Computed values

HSE06 hybrid DFT run on PbRhNb (#216) (remark: doubtful) finished: hole conductivity effective mass (directional harmonic mean) = 0.613 m0
DFT-LDA run on yttrium orthoaluminate (#148) finished: hole conductivity effective mass (directional harmonic mean) = 1.596 m0